Calculated properties

Compound & Symmetry & Theory & Result \\
\hline
CsLaPo$_{2}$ & R$\bar{3}$m & r²SCAN+rVV10 & ΔE$_{hull}$ 0.0 meV/atom; cohesive energy (E$_{coh}$) 3.98 eV atom⁻¹; density ρ 6.32 g/cc; formation energy with SOC -1.411 eV atom⁻¹ \\
Ca$_{2}$TiTaO$_{6}$ & C2/m & r²SCAN+U & ΔE$_{hull}$ 8 meV/atom; density ρ 5.62 g/cc; formation energy with SOC -3.383 eV atom⁻¹ \\